Relaxed structures from a DFT study of interstitial K at the Frank partial of vacancy type in Si (Fd-3m)

They can include metastable forms and reference structures, such as a clean host or a free molecule. Learned potentials proposed many of the starting structures, and made any amorphous part.

The defect in the dipole's cell (KSi616, net moment 1 μB), relaxed in r2SCAN:
617
Lattice="21.269 -20.057 -2.2998 19.0102 20.057 1.6686 0 0 15.3992" pbc="T T T"
Si 34.088 -3.658 -0.62
Si 29.599 -2.874 -0.598
Si 36.302 -2.775 -0.6
Si 36.262 -0.377 -0.591
Si 34.001 -6.037 -0.525
Si 23.003 -13.389 -0.351
Si 23.036 -11.035 -0.358
Si 29.714 -10.621 -0.426
Si 25.267 -10.169 -0.381
Si 25.317 -7.802 -0.384
Si 20.742 -7.305 -0.36
Si 31.766 -6.921 -0.384
Si 27.516 -6.793 -0.399
Si 20.745 -4.998 -0.365
Si 27.604 -4.381 -0.418
Si 22.95 -4.226 -0.383
Si 18.606 -1.138 -0.384
Si 18.451 -17.27 -0.329
Si 20.722 -16.522 -0.335
Si 20.747 -14.172 -0.333
Si 16.175 -13.324 -0.296
Si 16.197 -10.96 -0.291
Si 18.482 -10.344 -0.325
Si 18.501 -8.025 -0.337
Si 14.025 -6.879 -0.293
Si 14.047 -4.547 -0.33
Si 16.355 -4.171 -0.349
Si 22.755 -1.948 -0.323
Si 24.854 -1.106 -0.296
Si 24.608 1.158 -0.258
Si 11.76 -9.706 -0.197
Si 11.734 -7.321 -0.163
Si 26.812 1.566 -0.227
Si 7.358 -6.051 -0.084
Si 7.398 -3.639 -0.038
Si 9.668 -2.891 -0.044
Si 0.591 0.392 0.035
Si 2.832 -0.388 0.054
Si 7.318 0.428 0.14
Si 9.551 -0.36 0.247
Si 29.817 0.762 0.967
Si 33.13 -2.82 1.343
Si 13.187 -1.374 1.273
Si 39.729 -0.381 1.314
Si 37.492 0.402 1.304
Si 30.487 3.095 1.285
Si 15.465 -1.141 1.427
Si 32.844 3.638 1.372
Si 32.903 6.07 1.412
Si 26.369 -10.946 1.541
Si 28.55 -10.003 1.51
Si 28.543 -7.657 1.528
Si 24.139 -7.141 1.538
Si 24.158 -4.802 1.533
Si 26.365 -3.843 1.489
Si 30.768 -2.745 1.498
Si 33.27 -0.463 1.479
Si 15.426 1.123 1.527
Si 28.538 7.388 1.46
Si 28.516 9.766 1.507
Si 21.864 -17.296 1.589
Si 24.119 -16.51 1.581
Si 24.132 -14.153 1.572
Si 17.331 -14.11 1.618
Si 19.607 -13.416 1.597
Si 26.358 -13.307 1.551
Si 19.632 -11.078 1.595
Si 21.887 -10.317 1.57
Si 15.117 -10.085 1.641
Si 21.908 -7.981 1.56
Si 15.116 -7.743 1.627
Si 17.407 -7.239 1.592
Si 17.434 -4.943 1.577
Si 19.655 -4.227 1.564
Si 12.974 -3.659 1.594
Si 19.62 -1.922 1.552
Si 26.17 -1.508 1.58
Si 21.763 -1.147 1.599
Si 17.531 1.949 1.591
Si 23.93 4.201 1.621
Si 26.228 4.611 1.602
Si 26.248 6.939 1.589
Si 21.774 8.043 1.639
Si 21.792 10.361 1.647
Si 24.073 10.987 1.608
Si 24.093 13.345 1.627
Si 12.842 -10.629 1.711
Si 30.574 -6.462 1.696
Si 27.618 0.458 1.654
Si 21.674 1.154 1.66
Si 23.809 1.93 1.732
Si 17.347 4.227 1.674
Si 12.763 4.416 1.741
Si 19.546 5.006 1.652
Si 19.536 7.313 1.67
Si 14.978 7.806 1.72
Si 15.013 10.166 1.732
Si 17.24 11.043 1.695
Si 17.275 13.395 1.702
Si 19.532 14.185 1.673
Si 19.573 16.534 1.68
Si 21.844 17.287 1.669
Si 8.414 -6.99 1.824
Si 10.661 -6.367 1.788
Si 10.669 -3.952 1.839
Si 12.791 6.793 1.765
Si 3.982 -3.555 1.918
Si 6.252 -2.808 1.904
Si 10.688 3.132 1.94
Si 6.23 3.643 1.944
Si 6.239 6.033 1.92
Si 8.417 7.034 1.89
Si 10.515 10.675 1.855
Si 6.201 -0.398 2.038
Si 3.967 0.398 1.99
Si 3.996 2.788 1.954
Si 10.564 0.669 2.227
Si 31.106 -0.469 2.389
Si 29.892 -4.438 2.872
Si 12.605 -0.127 3.139
Si 34.05 -6.101 3.312
Si 27.507 -4.703 3.334
Si 34.121 -3.709 3.28
Si 36.341 -2.798 3.266
Si 36.509 -0.404 3.284
Si 34.351 0.437 3.329
Si 34.061 2.836 3.285
Si 36.323 3.586 3.268
Si 29.606 4.068 3.307
Si 31.872 7.043 3.348
Si 29.715 -10.661 3.439
Si 31.92 -7.221 3.437
Si 27.381 -7.018 3.45
Si 16.46 -1.902 3.372
Si 14.213 1.582 3.444
Si 29.617 6.461 3.372
Si 18.456 -17.276 3.527
Si 20.721 -16.53 3.518
Si 20.739 -14.184 3.52
Si 22.99 -13.415 3.502
Si 23.005 -11.073 3.496
Si 18.494 -10.333 3.526
Si 25.227 -10.245 3.474
Si 18.511 -8.015 3.514
Si 25.205 -7.908 3.478
Si 20.753 -7.294 3.492
Si 20.756 -4.986 3.485
Si 14.047 -4.548 3.52
Si 16.354 -4.171 3.502
Si 22.964 -4.211 3.464
Si 22.823 -1.926 3.501
Si 18.602 -1.137 3.465
Si 24.949 -1.102 3.533
Si 18.527 1.162 3.521
Si 27.314 3.727 3.527
Si 25.161 7.793 3.522
Si 25.165 10.133 3.524
Si 27.44 10.684 3.453
Si 16.202 -13.307 3.552
Si 16.211 -10.946 3.558
Si 14.025 -6.879 3.557
Si 24.9 1.163 3.633
Si 20.665 1.938 3.573
Si 13.961 3.866 3.642
Si 20.64 4.245 3.572
Si 16.148 4.82 3.609
Si 22.856 4.969 3.553
Si 16.144 7.148 3.636
Si 22.875 7.267 3.559
Si 18.37 7.996 3.601
Si 18.392 10.329 3.613
Si 20.646 11.1 3.578
Si 20.678 13.438 3.59
Si 16.135 14.137 3.633
Si 22.956 14.142 3.56
Si 16.178 16.5 3.621
Si 18.431 17.3 3.609
Si 11.762 -9.705 3.654
Si 11.734 -7.32 3.688
K 28.629 -1.794 3.711
Si 11.655 7.479 3.7
Si 11.699 9.865 3.712
Si 13.873 10.879 3.665
Si 13.91 13.255 3.666
Si 7.357 -6.05 3.766
Si 7.396 -3.637 3.812
Si 9.666 -2.89 3.806
Si 27.19 1.419 3.754
Si 9.555 6.3 3.815
Si 2.832 -0.387 3.904
Si 0.589 0.387 3.888
Si 7.363 2.859 3.873
Si 9.542 3.875 3.86
Si 7.313 0.427 3.989
Si 9.547 -0.359 4.095
Si 31.031 0.385 4.778
Si 30.831 -4.141 5.088
Si 13.181 -1.373 5.12
Si 30.679 2.934 5.127
Si 32.95 -2.919 5.157
Si 33.175 -0.458 5.158
Si 39.785 -0.386 5.208
Si 37.572 0.399 5.216
Si 32.931 3.684 5.215
Si 26.396 -3.901 5.321
Si 15.458 -1.138 5.273
Si 32.938 6.1 5.255
Si 28.545 7.386 5.32
Si 21.87 -17.293 5.445
Si 24.124 -16.504 5.436
Si 24.14 -14.146 5.426
Si 26.368 -13.293 5.408
Si 19.627 -11.084 5.449
Si 26.392 -10.925 5.397
Si 21.88 -10.325 5.427
Si 28.577 -9.95 5.372
Si 21.891 -7.99 5.424
Si 28.618 -7.575 5.364
Si 17.408 -7.238 5.442
Si 24.116 -7.159 5.408
Si 30.787 -6.511 5.36
Si 17.436 -4.941 5.426
Si 24.173 -4.825 5.364
Si 19.659 -4.226 5.413
Si 12.974 -3.658 5.443
Si 19.642 -1.92 5.384
Si 21.793 -1.15 5.423
Si 15.415 1.127 5.376
Si 17.519 1.952 5.437
Si 26.257 6.927 5.434
Si 28.519 9.766 5.362
Si 17.327 -14.117 5.472
Si 19.603 -13.422 5.45
Si 15.116 -10.089 5.491
Si 15.116 -7.745 5.476
Si 26.079 -1.583 5.517
Si 21.723 1.151 5.479
Si 23.874 1.916 5.541
Si 17.343 4.231 5.522
Si 23.939 4.192 5.471
Si 26.237 4.595 5.453
Si 19.542 5.01 5.5
Si 19.531 7.317 5.52
Si 21.77 8.046 5.487
Si 21.79 10.364 5.495
Si 17.24 11.043 5.545
Si 24.07 10.99 5.457
Si 24.091 13.348 5.476
Si 19.533 14.187 5.523
Si 19.575 16.535 5.533
Si 21.845 17.289 5.519
Si 12.84 -10.635 5.56
Si 10.66 -6.366 5.638
Si 12.76 4.417 5.593
Si 12.788 6.794 5.619
Si 14.976 7.805 5.571
Si 15.014 10.164 5.584
Si 17.279 13.394 5.553
Si 8.413 -6.987 5.674
Si 10.668 -3.951 5.689
Si 10.591 10.477 5.685
Si 3.981 -3.552 5.769
Si 6.252 -2.806 5.754
Si 27.704 0.186 5.803
Si 3.965 0.396 5.846
Si 3.994 2.785 5.808
Si 10.686 3.132 5.792
Si 6.228 3.634 5.8
Si 6.236 6.02 5.777
Si 8.416 7.006 5.753
Si 6.2 -0.397 5.889
Si 10.558 0.668 6.077
Si 29.806 -0.658 6.588
Si 29.634 -3.197 6.951
Si 12.598 -0.131 6.988
Si 34.071 -3.672 7.107
Si 36.306 -2.793 7.101
Si 36.404 -0.4 7.106
Si 34.194 0.41 7.097
Si 34.057 2.828 7.134
Si 36.321 3.576 7.124
Si 29.641 3.977 7.116
Si 34.049 -6.069 7.159
Si 27.551 -4.454 7.249
Si 16.466 -1.899 7.211
Si 29.629 6.405 7.199
Si 31.873 7.034 7.193
Si 23.031 -11.045 7.346
Si 29.72 -10.643 7.295
Si 25.259 -10.184 7.322
Si 25.297 -7.826 7.317
Si 31.909 -7.146 7.281
Si 27.489 -6.834 7.282
Si 20.761 -4.995 7.33
Si 22.972 -4.225 7.306
Si 18.611 -1.137 7.297
Si 14.2 1.583 7.292
Si 27.438 10.687 7.302
Si 18.452 -17.273 7.38
Si 20.721 -16.524 7.37
Si 20.745 -14.176 7.372
Si 23 -13.395 7.353
Si 16.189 -13.315 7.402
Si 16.203 -10.954 7.409
Si 18.486 -10.34 7.378
Si 18.5 -8.022 7.368
Si 20.74 -7.302 7.35
Si 14.025 -6.879 7.406
Si 14.048 -4.546 7.369
Si 16.356 -4.168 7.351
Si 22.764 -1.947 7.365
Si 24.87 -1.124 7.434
Si 18.542 1.163 7.35
Si 20.685 1.937 7.389
Si 27.329 3.705 7.364
Si 20.638 4.244 7.415
Si 22.853 4.968 7.394
Si 22.875 7.267 7.401
Si 25.161 7.791 7.362
Si 25.164 10.133 7.369
Si 20.643 11.103 7.427
Si 20.678 13.44 7.442
Si 22.954 14.146 7.41
Si 11.761 -9.706 7.5
Si 11.734 -7.321 7.536
Si 24.842 1.147 7.498
Si 13.956 3.868 7.495
Si 16.144 4.823 7.458
Si 16.14 7.15 7.488
Si 18.365 7.999 7.45
Si 18.39 10.331 7.465
Si 13.882 10.863 7.53
Si 13.923 13.237 7.533
Si 16.145 14.126 7.493
Si 16.194 16.487 7.489
Si 18.444 17.296 7.472
Si 7.355 -6.045 7.614
Si 11.666 7.448 7.581
Si 11.722 9.819 7.609
Si 7.396 -3.634 7.662
Si 9.667 -2.889 7.657
Si 27.116 1.416 7.667
Si 7.363 2.854 7.729
Si 9.543 3.867 7.718
Si 9.557 6.287 7.68
Si 2.852 -0.39 7.774
Si 0.621 0.39 7.769
Si 7.311 0.424 7.845
Si 9.548 -0.358 7.95
Si 30.782 0.37 8.662
Si 33.005 -0.425 8.937
Si 30.761 -3.882 8.97
Si 32.937 -2.86 9.013
Si 13.19 -1.373 8.969
Si 39.735 -0.383 9.046
Si 37.5 0.399 9.041
Si 30.631 2.918 9.005
Si 30.725 -6.317 9.133
Si 15.468 -1.136 9.118
Si 32.898 3.668 9.06
Si 32.923 6.086 9.104
Si 28.548 7.368 9.147
Si 26.403 -10.898 9.242
Si 28.58 -9.898 9.211
Si 28.63 -7.508 9.202
Si 24.141 -7.146 9.245
Si 24.157 -4.815 9.231
Si 26.352 -3.865 9.196
Si 19.606 -1.925 9.238
Si 15.413 1.129 9.214
Si 28.52 9.755 9.2
Si 21.863 -17.29 9.296
Si 24.121 -16.498 9.286
Si 17.321 -14.117 9.321
Si 24.143 -14.137 9.276
Si 19.6 -13.421 9.299
Si 26.37 -13.273 9.255
Si 19.629 -11.082 9.298
Si 21.885 -10.32 9.274
Si 15.112 -10.09 9.34
Si 21.91 -7.987 9.267
Si 15.112 -7.746 9.327
Si 17.402 -7.242 9.294
Si 17.439 -4.945 9.273
Si 19.663 -4.231 9.261
Si 12.975 -3.658 9.293
Si 21.746 -1.155 9.281
Si 21.676 1.147 9.323
Si 17.517 1.951 9.264
Si 23.935 4.194 9.31
Si 26.237 4.599 9.28
Si 19.537 5.011 9.343
Si 26.255 6.93 9.272
Si 21.766 8.048 9.329
Si 21.787 10.366 9.343
Si 24.067 10.995 9.3
Si 24.089 13.352 9.324
Si 12.836 -10.635 9.408
Si 26.087 -1.576 9.354
Si 23.812 1.921 9.386
Si 17.34 4.23 9.368
Si 19.529 7.318 9.365
Si 14.979 7.801 9.432
Si 15.019 10.159 9.449
Si 17.244 11.039 9.404
Si 17.283 13.39 9.414
Si 19.537 14.183 9.379
Si 19.58 16.531 9.393
Si 21.849 17.286 9.377
Si 8.413 -6.985 9.517
Si 10.661 -6.367 9.486
Si 10.669 -3.951 9.538
Si 12.764 4.407 9.458
Si 12.797 6.779 9.494
Si 10.577 10.53 9.54
Si 3.984 -3.556 9.624
Si 6.254 -2.808 9.608
Si 27.684 0.151 9.631
Si 10.689 3.128 9.65
Si 6.239 6.026 9.632
Si 8.415 7.019 9.607
Si 3.973 0.397 9.711
Si 3.995 2.786 9.663
Si 6.229 3.638 9.653
Si 6.205 -0.4 9.751
Si 10.569 0.666 9.932
Si 29.731 -0.627 10.539
Si 12.613 -0.129 10.839
Si 29.616 -3.102 10.905
Si 36.322 -0.384 10.936
Si 34.084 0.421 10.91
Si 34.03 -6.028 11.005
Si 34.056 -3.634 10.958
Si 36.29 -2.777 10.951
Si 34.033 2.836 10.979
Si 36.305 3.577 10.973
Si 29.61 4.008 10.963
Si 29.614 6.423 11.048
Si 31.864 7.036 11.039
Si 29.717 -10.605 11.133
Si 31.849 -7.009 11.086
Si 27.497 -6.792 11.132
Si 27.549 -4.407 11.107
Si 16.458 -1.904 11.066
Si 27.437 10.69 11.139
Si 18.432 -17.27 11.23
Si 20.71 -16.524 11.22
Si 20.742 -14.174 11.221
Si 22.999 -13.389 11.201
Si 23.036 -11.037 11.194
Si 18.487 -10.338 11.226
Si 25.266 -10.167 11.169
Si 18.508 -8.021 11.215
Si 25.309 -7.805 11.164
Si 20.75 -7.302 11.195
Si 20.757 -4.996 11.187
Si 14.047 -4.549 11.218
Si 16.355 -4.172 11.196
Si 22.964 -4.222 11.172
Si 22.74 -1.946 11.211
Si 18.6 -1.139 11.159
Si 24.839 -1.118 11.249
Si 18.501 1.16 11.192
Si 14.222 1.58 11.151
Si 20.631 1.939 11.222
Si 27.301 3.729 11.202
Si 22.843 4.976 11.23
Si 22.868 7.273 11.244
Si 25.152 7.805 11.195
Si 25.161 10.142 11.21
Si 16.187 -13.311 11.252
Si 16.204 -10.951 11.258
Si 14.022 -6.88 11.257
Si 24.779 1.151 11.327
Si 20.629 4.246 11.257
Si 16.149 4.817 11.313
Si 16.146 7.144 11.345
Si 18.371 7.995 11.305
Si 18.392 10.327 11.321
Si 20.646 11.098 11.281
Si 20.677 13.436 11.298
Si 16.137 14.137 11.344
Si 22.955 14.141 11.265
Si 16.167 16.499 11.331
Si 18.425 17.299 11.317
Si 11.758 -9.707 11.351
Si 11.732 -7.322 11.387
Si 27.041 1.446 11.442
Si 13.963 3.863 11.357
Si 11.658 7.477 11.434
Si 13.873 10.885 11.379
Si 13.913 13.263 11.385
Si 7.359 -6.052 11.464
Si 7.399 -3.639 11.512
Si 9.669 -2.891 11.507
Si 9.557 6.3 11.531
Si 11.706 9.86 11.461
Si 2.824 -0.388 11.621
Si 0.578 0.391 11.612
Si 7.366 2.858 11.58
Si 9.543 3.875 11.569
Si 7.323 0.427 11.695
Si 9.556 -0.36 11.801
Si 30.728 0.462 12.524
Si 13.188 -1.374 12.822
Si 32.937 -0.39 12.811
Si 30.741 -3.792 12.91
Si 32.928 -2.827 12.879
Si 39.688 -0.379 12.893
Si 37.429 0.403 12.888
Si 30.611 2.974 12.85
Si 32.886 3.689 12.907
Si 30.697 -6.24 13.017
Si 15.467 -1.144 12.975
Si 32.919 6.1 12.953
Si 28.528 7.403 12.983
Si 28.512 9.776 13.044
Si 21.867 -17.289 13.138
Si 24.123 -16.495 13.13
Si 24.145 -14.133 13.121
Si 19.598 -13.42 13.149
Si 26.371 -13.267 13.1
Si 19.63 -11.081 13.146
Si 26.405 -10.89 13.089
Si 21.886 -10.317 13.121
Si 28.58 -9.881 13.059
Si 21.915 -7.983 13.116
Si 28.627 -7.484 13.055
Si 17.403 -7.242 13.14
Si 24.148 -7.138 13.096
Si 17.431 -4.946 13.124
Si 24.174 -4.806 13.093
Si 19.651 -4.231 13.111
Si 26.376 -3.841 13.07
Si 12.976 -3.659 13.143
Si 19.613 -1.926 13.095
Si 21.754 -1.152 13.141
Si 15.43 1.12 13.077
Si 17.535 1.947 13.136
Si 26.199 4.643 13.101
Si 26.236 6.961 13.109
Si 17.317 -14.115 13.172
Si 15.111 -10.09 13.19
Si 15.112 -7.747 13.176
Si 26.045 -1.553 13.173
Si 21.607 1.147 13.154
Si 23.72 1.939 13.189
Si 17.348 4.225 13.222
Si 23.908 4.208 13.153
Si 19.546 5.005 13.198
Si 19.537 7.312 13.219
Si 21.774 8.042 13.184
Si 21.793 10.36 13.195
Si 24.073 10.987 13.154
Si 24.094 13.345 13.176
Si 19.528 14.185 13.231
Si 19.571 16.535 13.236
Si 21.842 17.287 13.223
Si 12.836 -10.637 13.261
Si 10.661 -6.368 13.337
Si 12.762 4.423 13.31
Si 12.788 6.804 13.347
Si 14.977 7.809 13.28
Si 15.009 10.168 13.296
Si 17.238 11.044 13.254
Si 17.268 13.396 13.268
Si 8.414 -6.989 13.372
Si 10.671 -3.953 13.388
Si 27.549 0.246 13.409
Si 8.413 7.046 13.45
Si 10.545 10.628 13.37
Si 3.983 -3.557 13.469
Si 6.253 -2.809 13.455
Si 3.973 0.399 13.546
Si 3.998 2.79 13.508
Si 10.691 3.131 13.497
Si 6.23 3.647 13.499
Si 6.241 6.039 13.476
Si 6.205 -0.4 13.591
Si 10.57 0.668 13.781
Si 29.569 -0.464 14.323
Si 12.61 -0.13 14.69
Si 33.996 0.457 14.803
Si 34.01 2.858 14.834
Si 36.294 3.58 14.828
Si 29.559 4.091 14.778
Si 16.463 -1.903 14.921
Si 29.592 6.474 14.88
Si 31.858 7.033 14.894
Si 14.221 1.575 14.997
Si 27.252 3.807 15.021
Si 27.438 10.686 14.998
Si 18.535 1.162 15.068
Si 20.675 1.937 15.114
Si 20.637 4.243 15.118
Si 22.851 4.97 15.097
Si 22.875 7.268 15.104
Si 25.16 7.793 15.064
Si 25.164 10.132 15.07
Si 20.649 11.098 15.129
Si 20.681 13.436 15.143
Si 22.958 14.14 15.111
Si 13.968 3.858 15.196
Si 16.153 4.817 15.16
Si 16.149 7.145 15.188
Si 18.374 7.994 15.152
Si 18.395 10.327 15.165
Si 13.859 10.896 15.225
Si 13.876 13.269 15.235
Si 16.112 14.144 15.197
Si 16.167 16.509 15.173
Si 18.422 17.301 15.162
Si 11.639 7.524 15.279
Si 11.664 9.934 15.306
Si 7.366 2.86 15.423
Si 9.544 3.88 15.411
Si 9.557 6.308 15.367
